Computed values

According to r2SCAN+rVV10, the etch step (*O)SiF3 + HBr(g) → *OH + SiBrF3(g) (HBr breaking the last Si-O back bond; once the site has reacted with 2 HF) on α-cristobalite SiO₂(101) surface with 4.9 single silanols/nm² (cell area 1.63 nm²) has a highest occupied orbital energy of the initial slab on the absolute vacuum scale of -8.26 eV, an energy of the lowest unoccupied state of the initial slab, referenced to vacuum of -1.62 eV, a position of the slab's highest occupied electronic level after the step and loss of any gaseous product (vacuum level set to zero) of -8.15 eV and a lowest unoccupied eigenvalue of the reacted slab, referenced to the vacuum level, with no gas-phase products present of -1.52 eV.
At the r2SCAN+rVV10 level, the etch step (*O)2(*SiCl)SiCl + HCl(g) → (*O)(*SiCl)SiCl2 + *OH (HCl breaking the Si-O back bond; O inserted in two of its back bonds) on Si(100)-(2×1):Cl with one Cl per dimer atom (cell area 1.18 nm²) (remark: its k-points omit Γ, so the gap may be too wide) shows a highest occupied orbital energy of the initial slab on the absolute vacuum scale of -6.20 eV and an energy of the lowest unoccupied state of the initial slab, referenced to vacuum of -4.61 eV.
At the r2SCAN+rVV10 level, a full inhibitor layer of imidazole (bound by imidazole → C3H3N2* + H*, opening a bond of the surface) on a-Si₃N₄ with an areal density of 4.3 per nm² for NH₂ and 4.3 per nm² for NH (1.16 nm² slab cell, inhibitor loading 1.7 molecules/nm²) (remark: one more molecule would fit; one patch of a glass that a learned potential made; sensitive to the site; the slab has a lower form; this layer may not form) shows a HOMO level of the slab relative to vacuum of -5.72 eV and a LUMO energy of the slab relative to the vacuum level of -1.56 eV.